Calculated properties

Calculations on a neutral vacant iridium site in Ta$_2$NbIr in Fm-3m, #225 (relative to the pure elements, supercell of 32 atoms) with PET-MAD-S 1.6 (machine-learned potential) yield a formation energy of 4.65 eV.

With PET-OMAD-S+D3(BJ) (machine-learned potential), we obtain for a neutral vacant sulfur site (site 5 of 6) in WMo$_2$S$_6$ in Cm, #8 (relative to the pure elements, supercell of 27 atoms) a formation energy of 3.34 eV.

With PBE, we obtain for a neutral vacant lithium site (5-fold site) in Li$_4$AgF$_5$ in C2/m, #12 (relative to the pure elements, supercell of 30 atoms) (remark: doubtful: it includes the strain energy of another functional's geometry) a formation energy of 4.73 eV.

With r2SCAN+rVV10, we obtain for a neutral vacant gallium site (site 1 of 4) in Ga$_4$TeSe$_3$ in P3m1, #156 (relative to the pure elements, supercell of 32 atoms) (remark: doubtful: it includes the strain energy of another functional's geometry) a formation energy of 2.99 eV.